Q: What does HSE give for the Mg_Zn–F_i pair in IGZO (space group P2/m) (an ordered alloy) (remark: Mg_Zn–F_i can rearrange into a lower defect; another spin is within 0.1 eV)?
A: The total spin moment for q = +2 is 3 μB.